First-principles data

Hf2Si2O5N2 glass, reaction Hf-N + H2 → Hf-H + H-N of one molecule with one Hf-N bond, transition structure for one typical scissile bond (originally 2.41 Å), attack at Hf bearing 5 O and 3 N, leaving-group N attached to 2 Si and 2 Hf at 90°, 97° and 129° to the intact bond by r2SCAN+rVV10 (remark: a learned potential made the glass; other bonds change too; the attacked bond doesn't fully break; the product is barely a minimum) → distance from the attacked Hf to the leaving N 2.52 Å, distance from the attacked Hf to the molecule's attacking H 2.32 Å, distance from the molecule's attacking H to the transferred H 0.99 Å, distance from the leaving N to the transferred H 1.24 Å